DFT results

We ran PBE+U on V4Cr2O9F3 (Amm2) and found that its largest spin moment on one atom is 2.980 μB.